Calculated properties

Q: What does RPBE on rescaled r2SCAN geometries give for Cl trapped at a vacancy of Nb in NbC in Fm-3m (remark: not checked against measurements; the small cell strains the interstitial, raising its energy)?
A: The log10 of the vacancies per host atom needed to trap half of the Cl (100 °C) is -68.2, the log10 of the vacancies per host atom needed to trap half of the Cl (400 °C) is -37.9 and the log10 of the vacancies per host atom needed to trap half of the Cl (800 °C) is -23.8.

Q: What does DFT (r2SCAN) give for Cl trapped at a vacancy of C in Ta2C in P-3m1 (remark: not checked against measurements; the lowest interstitial has a host atom off its site, which may take a high barrier to reach; in the undisturbed crystal it would dissolve less, bind to vacancies more strongly and perhaps move faster)?
A: The log10 of the vacancies per host atom needed to trap half of the Cl (100 °C) is -48.2, the log10 of the vacancies per host atom needed to trap half of the Cl (400 °C) is -26.4 and the log10 of the vacancies per host atom needed to trap half of the Cl (800 °C) is -16.2.

Task: estimate the DFT (r2SCAN) result for Cl bound to the W vacancy in WN in Pm-3m (remark: not checked against measurements; the lowest interstitial has a host atom off its site, which may take a high barrier to reach; in the undisturbed crystal it would dissolve less, bind to vacancies much more strongly and perhaps move faster).
Answer: log10 of the vacancies per host atom needed to trap half of the Cl (100 °C) -54.9, log10 of the vacancies per host atom needed to trap half of the Cl (400 °C) -30.5 and log10 of the vacancies per host atom needed to trap half of the Cl (800 °C) -19.3

Task: estimate the r2SCAN+rVV10 on rescaled r2SCAN geometries result for Cl trapped at a vacancy of Al in Ti2AlN in P63/mmc (remark: not checked against measurements).
Answer: log10 of the vacancies per host atom needed to trap half of the Cl (100 °C) -52.5, log10 of the vacancies per host atom needed to trap half of the Cl (400 °C) -29.6 and log10 of the vacancies per host atom needed to trap half of the Cl (800 °C) -19.0